First-principles data

compound  space group  theory  remark  result
Mn2Te3  No. 193  r²SCAN  doubtful: it includes the strain energy of another functional's geometry  formation energy from the elements -0.3 eV per atom
Ga5AlP4Sb2  No. 8  r²SCAN  doubtful: the gap is so narrow that the bands may be inverted  electron band mass 0.09 m_0